Computed values

Task: estimate the r2SCAN meta-GGA result for Mg substituting for Zr (site 1 of 4) in Zr5Te6 [P-3m1] (1 in 15).
Answer: substitution energy 1.68 eV

Q: What does HSE06+D3(BJ) give for a neutral Nb antisite on the W site (Nb(W)) (site 3 of 3) in W3NbS5Se3 [P3m1] (36-site supercell, all Δμ = 0 relative to the elemental phases) (remark: doubtful: it includes the strain energy of another functional's geometry)?
A: The formation energy is -0.96 eV.

Q: What does r2SCAN meta-GGA give for a neutral P vacancy (next to 2 Mo, 1 Nb and 3 Ta) in TaNbMoP3 [Cm] (36-atom cell)?
A: The density of states within about 0.4 eV of the Fermi level is 0.426 states/eV per atom.

Task: estimate the MS-PBEl result for the (11-20) surface of WC-type ZrSe (5.3 Å thick film) (remark: doubtful: it includes the strain energy of another functional's geometry).
Answer: surface energy 1.25 J/m2

Q: What does LC-ωPBE give for Na2Te2AsPO10 [P1]?
A: The onset of strong absorption (10 per μm) is 10.33 eV, the reflectance at 589 nm is 5.265 %, the refractive index at 589 nm is 1.596, the extinction coefficient at 589 nm is 0.000, the refractive index at 193 nm is 1.694 and the extinction coefficient at 193 nm is 0.000.

Task: estimate the GGA-PBEsol result for the (101) surface of MnHf5Sb2 [I4/mcm] (12.2 Å thick film).
Answer: surface energy 1.78 J/m2

Task: estimate the GGA-PBEsol result for a (10-10) surface slab of Al3IrCa3Si2 (film thickness ~12 Å, plane indexed on the ordered lattice, Ba replacing the outermost Ca atoms).
Answer: density of states within about 0.2 eV of the Fermi level 0.620 states/eV per atom

Q: What does HSE06 hybrid DFT give for an atomically thin sheet of Sn3NbS8 (remark: doubtful: the k-points may have missed a band edge, or a crossing of bands)?
A: The electron affinity is 5.76 eV.

Task: estimate the MS0 result for the (110) surface of ZnBeS2 [I-42d] (7.2 Å thick film).
Answer: ionization energy 6.62 eV

Task: estimate the GGA-PBEsol result for a neutral H interstitial in In3AsS2 [Immm] (30-atom cell).
Answer: density of states within about 0.4 eV of the Fermi level 0.262 states/eV per atom

Q: What does GGA-PBEsol give for Ni2As [Fm-3m]?
A: The lowest optical phonon at the zone centre (negative if imaginary) is 205.7 cm⁻¹.

Task: estimate the GGA-PBEsol result for the (010) surface of Ga2Si2O7 [P2_1/c] (14.1 Å thick film).
Answer: ionization energy 7.81 eV

Task: estimate the r2SCAN meta-GGA result for a neutral Sn interstitial in Sn3Ge4 [P-1] (28-atom cell, Ge-rich).
Answer: formation energy 2.77 eV

Q: What does GGA-PBEsol give for the neutral H interstitial (H(i)) in Sn2Ge3SiN8 [R3m] (28-site supercell, all Δμ = 0 relative to the elemental phases)?
A: The formation energy is 1.21 eV.

Task: estimate the DFT-LDA result for a neutral Au vacancy (V(Au)) (site 3 of 3) in Au4MgSr2Ge3 [P-4m2] (30-atom supercell).
Answer: density of states within about 0.4 eV of the Fermi level 0.423 states/eV per atom

Task: estimate the SevenNet-0 (machine-learned potential) result for the (10-10) surface of AlMn3Nb2 [P6_3/mmc] (8.3 Å thick film).
Answer: surface energy 2.34 J/m2